Computed values

When solid Ni(tBu-dad)2 (molecular crystal, space group P21/c) is calculated with rev-vdW-DF2 (remark: this method missed its lab check on differences between like compounds; probably too high, as the crystal has no thermal expansion or disorder), the Δ_subS at 298 K and 1 bar is 225 J/(mol K).
When the elementary step Al(CH3)2* + RuCl2(CO)3* → Al(CH3)2Cl* + RuCl(CO)3* on Al/Ru-terminated RuAl(110) is calculated with harmonic transition-state theory on RPBE//rev-vdW-DF2 (remark: the saddle is only one stage's, and another may be higher; the barrier may be too low, as DFT didn't follow the whole path; the barrier may be far too high, as the path may not begin at the reactant's lowest pose; DFT didn't follow the whole path), the log10 of the forward rate constant in site⁻¹ s⁻¹ at 200 °C and unit coverages is -14.7, the log10 of the forward rate constant in site⁻¹ s⁻¹ at 300 °C and unit coverages is -10.2, the log10 of the forward rate constant in site⁻¹ s⁻¹ at 400 °C and unit coverages is -7.0 and the lg(k_rev/s⁻¹) at 300 °C, site-normalised, unit coverages is -13.4.
When a single Ru adatom at an A step (with a square microfacet) of Pd(111) is calculated with transition-state theory on RPBE with PBEsol's prefactor (remark: the same calculation in r2SCAN+rVV10 missed its lab check on barriers; the adatom is metastable, as it's lower once it enters or rearranges the surface; the slab's magnetism may be an artefact), the per-path rate constant for hopping along the foot of the step at 25 °C is 1100 s⁻¹, the per-path rate constant for hopping along the foot of the step at 100 °C is 93000 s⁻¹, the per-path rate constant for hopping along the foot of the step at 250 °C is 1.5e+07 s⁻¹ and the per-path rate constant for hopping along the foot of the step at 400 °C is 2.4e+08 s⁻¹.
When an O atom (bonded to 3 In and 1 Zn; 3.74 Å from the defect) at an O vacancy (charge 0; the missing O was bonded to 1 In and 3 Zn; nearest metals Zn at 1.5 Å, In at 1.9 Å, Zn at 2.3 Å, Zn at 2.5 Å and Zn at 3.7 Å) in amorphous In-Ga-Zn oxide (In:Ga:Zn = 2:1:2) is calculated with DFT (r2SCAN) (remark: such values missed their lab check; a learned potential made the glass), the ¹⁷O QCC (C_Q) is -2.74 MHz and the EFG tensor asymmetry is 0.47.